At the transition-state theory on ωB97M-V//r2SCAN+rVV10 level, HfCl4 adsorbed on a full inhibitor layer of pyridine (bound by pyridine + H* → C5H6N*; 1.4 per nm²) on amorphous TiO2 with 4.1 OH per nm² (1.46 nm² cell, gas at 10 Pa) (remark: not checked against measurements; one patch of a glass that a learned potential made; the reference layer relaxed to a lower form; with estimated vibrations) shows a log10 of the fractional coverage of physisorbed or chemisorbed intact molecules in equilibrium with the gas at 250 °C, not counting reactions of 0.0.
According to transition-state theory on HSE06-D3(BJ)//r2SCAN+rVV10, trihydrido(trimethylamine)aluminium adsorbed on SiOCH model surface of methylated a-SiO2 (2.8 Si-CH3/nm², 1.4 OH/nm²) (1.45 nm² slab cell, gas phase at 10 Pa) (remark: not checked against measurements; one patch of a glass that a learned potential made; the slab may have a lower form) has a log10 of the fractional coverage of physisorbed or chemisorbed intact molecules in equilibrium with the gas at 250 °C, not counting reactions of -4.9.